Task: estimate the PBE+D3(BJ) result for substitutional phosphorus on the selenium site (PSe) in MoReS3Se (P3m1, #156) (under -3% of biaxial strain in the (0001) plane, 1 in 4).
Answer: substitution energy -0.35 eV

Q: What does MACE-MPA-0+D3(BJ) (machine-learned potential) give for substitutional oxygen on the nitrogen site (ON) (site 2 of 4) in Sc5AlN6 (P2/m, #10) (1 in 12)?
A: The substitution energy is -3.26 eV.